{"formula": "VAsO4", "sg": "Pnna, #52", "xc": "DFT (r2SCAN)", "quadrupole coupling size (As) [MHz]": 195, "highest NQR line (As) [MHz]": 105}
{"formula": "CoGaTeO6", "sg": "C2/c, #15", "xc": "hybrid DFT (HSE06)", "calculated least direct gap [eV]": 2.33, "calculated band gap with spin-orbit coupling [eV]": 2.32}
{"formula": "Ba5Au4In", "sg": "P4/mmm, #123", "xc": "DFT (r2SCAN)", "field gradient Vzz (In) [×10²¹ V/m²]": -11.1, "field gradient's asymmetry (In)": 0.00, "quadrupole coupling size (In) [MHz]": 207, "highest NQR line (In) [MHz]": 34.5}
{"formula": "SrPt2SnSb", "sg": "P4/nmm", "xc": "DFT (r2SCAN)", "colour CIELAB (L*)": 79, "colour CIELAB (a*)": -8, "colour CIELAB (b*)": 15, "colour CIELAB (C*)": 17}
{"formula": "Mg8Ag2Al", "sg": "Imm2, #44", "xc": "DFT (r2SCAN)", "volume [Å³ per atom]": 21}
{"formula": "Li2TcGaH6", "sg": "Cm, #8", "xc": "DFT (r2SCAN)", "hole mass (along c) [m_e]": 0.44, "hole mass (along b) [m_e]": 4.0, "hole mass (normal to the bc plane) [m_e]": 9.6}
{"formula": "MgSb6S8I4", "sg": "P-1", "xc": "r²SCAN+rVV10", "energy above hull [meV/atom]": 0.0, "cohesive energy [eV/atom]": 3.08, "density [g/cm³]": 4.68, "formation energy with spin-orbit coupling [eV/atom]": -0.491}
{"formula": "Pb4GdSb3O13", "sg": "R3m, #160", "case": "121Sb Mössbauer effect", "xc": "DFT (r2SCAN)", "isomer shift against InSb (Sb) [mm/s]": 8.24, "quadrupole coupling (Sb) [mm/s]": 5.42, "field gradient Vzz (Sb) [×10²¹ V/m²]": -12.4, "field gradient's asymmetry (Sb)": 0.04}
{"formula": "La2IrAuZn4", "sg": "Amm2, #38", "xc": "DFT (r2SCAN)", "unscreened plasma energy of free electrons [eV]": 3.52, "least unscreened plasma energy over polarisations [eV]": 2.91, "lowest plasmon [eV]": 12.75, "plasmonic quality −ε1/ε2 at 633 nm": 0.09, "sunlight absorbed by an opaque piece [%]": 41, "daylight through a 10 nm film [%]": 24}
{"formula": "AgAu3Sn2", "sg": "Cmcm, #63", "xc": "DFT (r2SCAN)", "interband ε2 (3 eV)": 8.3, "interband ε2 (5 eV)": 4.1}
{"formula": "La2GeB2O8", "sg": "Pbcn, #60", "xc": "DFT (r2SCAN)", "volume [Å³ per atom]": 12}
{"formula": "CaMg2Ti2O7", "sg": "Cmc2_1, #36", "xc": "r²SCAN + spin-orbit coupling", "valence spin splitting [meV]": 13, "conduction spin splitting [meV]": 0.00}